Computed values

Formula & Symmetry & Case & Functional & Remark & Result \\
\hline
α-cristobalite SiO$_{2}$(101) at a coverage of 4.9 NH$_{2}$ nm⁻² & - & band of the antisymmetric N-H stretch of weakly hydrogen-bonded NH2 bonded to Si (2 modes per cell) at the reacting site after the step N-H* + HfCl4 → N-HfCl3* + HCl, cell area 1.6 nm² & HSE06-D3(BJ) & such values missed their lab check in r2SCAN+rVV10; one of several forms of this termination; the product may have lower forms & intensity-weighted average harmonic wavenumber 3633 cm-1 \\
amine-functionalized monoclinic HfO$_{2}$(001) (3.8 bridging NH$_{2}$ per nm², 3.8 bridging OH per nm²) & - & band of the bend of NH bonded to two Hf and Mo (the higher in wavenumber of 2 such; one mode per cell) at the reacting site after the step N-H* + MoO2Cl2 → N-MoO2Cl* + HCl, cell area 1.1 nm² & PBEsol & not checked against measurements; the product may have lower forms; rough, from few k-points & infrared intensity per cell, sum of the two in-plane polarizations 15 km/mol \\
a-GaZnO (Ga:Zn = 1:5) & - & O atom (bonded to 2 Ga and 2 Zn at 1.86 to 2.17 Å), non-defective cell, melt-quench realization 6 & r2SCAN & such values missed their lab check; a learned potential made the glass & ¹⁷O NMR quadrupolar coupling parameter C_Q 3.74 MHz; asymmetry η$_{Q}$ of the quadrupole coupling tensor 0.75 \\
aqueous H$_{2}$O$_{2}$/F⁻ oxidation of the edge SiF$_{2}$-Si bond on an H-terminated Si10 cage representing Si(100) & - & 3 further explicit H2O molecules, [etchant] 1 M, preassociated, alternative path, multistep oxidation pathway & ωB97M-V/SMD//B3LYP-D4 & this method missed its lab check; the vibrations don't confirm a saddle & maximum Gibbs energy rise from the reactants or any minimum to a later transition state at 25 °C 71.4 kJ/mol \\
a-InGaZnO$_{4}$ (low density, 5.53 g/cc) & - & Zn atom (bonded to 4 O; 3.50 Å from the defect) at an O vacancy with one H 2.6 Å away (charge -1; as H on metal; the missing O was bonded to 2 In and 1 Zn; the metals nearest to the vacant site are In at 1.5 Å, In at 1.9 Å, Zn at 3.3 Å, Zn at 3.4 Å and Zn at 3.5 Å) & r2SCAN & such values missed their lab check; a learned potential made the glass; the structure isn't a minimum in HSE06; metals trap two of the electrons, and in HSE06 such forms are almost never as stable as charge +1 & ⁶⁷Zn quadrupolar coupling constant C_Q 27.9 MHz; asymmetry η$_{Q}$ of the quadrupole coupling tensor 0.45 \\
magnesium oxide & Fm$\bar{3}$m, #225 & Fe substitutional on Mg (Fe$_{\mathrm{Mg}}$), charge -1, spin 3/2, about D2h symmetry, nucleus: O with 5 Mg at 2.01 to 2.09 Å and 1 Fe at 2.22 Å, 2.22 Å from the atom with the most spin, mean of 2 alike & HSE06 & - & p-orbital spin population in the atom's PAW sphere 0.016 electrons \\
platinum dialuminide & Fm$\bar{3}$m, #225 & added Cl atom, on a Pt site, having kicked out the Pt atom & LAK + defect scattering theory & not checked against measurements; less reliable, as a host atom has left its site & dilute-limit defect resistivity per at.% 17.7 μΩ cm per at.% \\
interstitial H in amorphous In-Ga-Zn-O with an In:Ga:Zn atomic ratio of 3:1:2 & - & sample-averaged & r2SCAN + transition-state theory & a learned potential made the glass; the activation energy is too high, to judge by measurements & lg(D / cm² s⁻¹) at 100 °C, Fermi level at E$_{C}$, with trapping at charge -1 -17.3; lg(D / cm² s⁻¹) at 200 °C, Fermi level at E$_{C}$, with trapping at charge -1 -14.0; lg(D / cm² s⁻¹) at 300 °C, Fermi level at E$_{C}$, with trapping at charge -1 -11.9 \\
oxygen vacancy with an added hydrogen atom near the interface of amorphous Al$_{2}$O$_{3}$ deposited on monolayer WSe$_{2}$ & - & in the amorphous Al$_{2}$O$_{3}$, 1.7 Å away from interface 1 & HISS & one site in one model; one charge is only metastable; the passivant doesn't stay bonded at the defect; a nearby site is lower; a lower state of another sort isn't counted; includes a wider rearrangement of the stack; an unsure charge correction; its depth differs with its charge; the same calculation in HSE06 missed its lab check & defect level (+3/+1) above the valence band edge of monolayer WSe$_{2}$ -0.61 eV \\
the product complex of the gas-phase ligand exchange GaH2F + AlH3 → GaH3 + AlH2F & - & singlet & PBE0-D3(BJ)//ωB97X-D3(BJ) & not checked against measurements & enthalpy relative to the separated reactants at 298 K -206.8 kJ/mol \\
a-InZnO (In:Zn = 1:1) & - & O atom (bonded to 4 In; 3.59 Å from the defect) at interstitial H (charge -1; as a hydroxyl; nearest metals In at 2.6 Å, Zn at 2.6 Å, In at 2.6 Å, In at 2.9 Å and Zn at 2.9 Å) & LAK on r2SCAN geometries & such values missed their lab check; a learned potential made the glass; metals trap two of the electrons, and in HSE06 such forms are almost never as stable as charge +1; includes a lasting rearrangement of the glass & ¹⁷O NMR quadrupolar coupling parameter C_Q -1.81 MHz \\
amorphous In-Ga-Zn oxide (In:Ga:Zn = 2:1:1) & - & H atom (neighbours In at 1.92 Å (which has 5 O), Zn at 1.92 Å (4 O); nearest O at 2.45 and 2.80 Å) at an O vacancy holding one H (charge +1; as H on metal; the missing O was bonded to 3 In and 1 Zn; nearest metals In at 2.0 Å, Zn at 2.0 Å, In at 2.3 Å, In at 2.4 Å and Ga at 3.2 Å) & r2SCAN & such values missed their lab check, which had only other elements; a learned potential made the glass & quadrupolar coupling C_Q(²H) 0.043 MHz; asymmetry η$_{Q}$ of the quadrupole coupling tensor 0.18 \\
titanium trialuminide & I4/mmm, #139 & D0₂₂-type, tensile strain along [110] with all other stress components relaxed & RPBE & - & true tensile stress σ at ε = 1% 2.35 GPa; true tensile stress σ at ε = 2.5% 5.45 GPa; true tensile stress σ at ε = 5% 9.68 GPa; true tensile stress σ at ε = 7.5% 12.9 GPa; true tensile stress σ at ε = 10% 15.3 GPa; true tensile stress σ at ε = 12.5% 16.9 GPa \\
wurtzite GaN & P63mc & P on N's site next to interstitial Ga, in its lowest form at each charge & r2SCAN & not checked against measurements & lowest principal elastic dipole moment at charge +3 and E$_{F}$ = E$_{v}$ (positive sign: defect expands the lattice) 30.4 eV; second-largest principal value of the elastic dipole tensor P$_{ij}$ at q = +3 with the Fermi level at the valence band edge (positive sign for expansion) 38.5 eV; P$_{max}$(q = +3, E$_{F}$ = E$_{VBM}$), largest eigenvalue of the elastic dipole tensor (positive = expansion) 39.7 eV \\
cubic yttrium oxide & - & Ge–vacancy defect pair (Ge$_{\mathrm{Y}}$–V$_{\mathrm{Y}}$), charge -1, spin 1/2, on the Y site with 6 O at a mean 2.28 Å and the Y site with 6 O at a mean 2.28 Å, about C1 symmetry, nucleus: Y with 6 O at 2.20 to 2.50 Å, 2.22 Å from the atom with the most spin & r2SCAN on HSE06 geometries & this charge is never the stable one & net unpaired spin inside the atomic Voronoi polyhedron -0.009 electrons \\
a-InGaO (In:Ga = 2:1) & - & O atom (neighbours Ga at 1.99 Å (which has 5 O), In at 2.15 Å (5 O), In at 2.19 Å (4 O), In at 2.19 Å (3 O); 2.84 Å from the defect) at an O vacancy holding one H (charge -1; as H on metal; the missing O was bonded to 4 In; nearest metals In at 2.0 Å, In at 2.2 Å, In at 2.4 Å, In at 2.6 Å and Ga at 3.4 Å) & LAK ΔSCF on r2SCAN geometries & not checked against measurements; a learned potential made the glass; it may ionize in a larger cell; metals trap two of the electrons, and in HSE06 such forms are almost never as stable as charge +1; includes a lasting rearrangement of the glass; without the cell's charged background, about 0.2 eV higher per unit of positive charge & O 1s BE shift vs. mean O BE of the defect-free film 0.08 eV \\